compound, symmetry, case, theory, remark, result
BiIrO4, C2/c, -, DFT (r2SCAN), -, Fermi-level DOS including spin-orbit effects 0.31 per eV per atom
Ba2CO3F2, Pbcn, T/K = 300, DFT (r2SCAN), -, phononic part of the thermal conductivity for heat flow along the crystallographic a axis 1.3 W m-1 K-1
BiBa8P4, F-43m, -, r²SCAN+rVV10, -, ΔH_f -1.09 eV atom⁻¹
TaPd6Ga, P4/mmm, -, DFT (r2SCAN), -, spectral width of the hyperbolic regime 0.00 eV
CoVTa, Imma, -, r²SCAN + SOC, -, magneto-crystalline anisotropy energy density K_MCA 2.52 MJ/m³; MAE 0.65 meV per magnetic atom
SnTh3N3, C2/m, -, DFT (r2SCAN), -, energy above the ground-state hull 0.0 meV/atom; cohesive energy (E_coh) 6.69 eV atom⁻¹; density of states at the Fermi level 0.14 per eV per atom; band value of the electronic specific heat coefficient 2.31 mJ/(mol K²); mass density 9.25 g/cm³; ΔH_f (incl. SOC) -1.635 eV atom⁻¹
RhY2CaO6, P21/c, -, DFT (r2SCAN), -, universal anisotropy index A^U 0.70
TaN(10-10) [P-62m]/Cu2MgSiS4(110) [Pmn21] interface, -, -, r²SCAN+rVV10, this method failed a lab check: work of separation, ideal work of separation (W_sep) 1.72 J/m^2